Within mTASK, In2S3 in Imm2 (-1% uniaxial strain along [100]) is found to have a calculated direct band gap of 2.556 eV. When unstrained In2S3 (β, I41/amd) is measured, the smallest direct gap is 2.0 eV (300 K, optical).
rhombohedral In$_{5}$As$_{4}$Sb in No. 160 was studied in DFT-r2SCAN, where its heat of formation equals -0.35 eV/atom.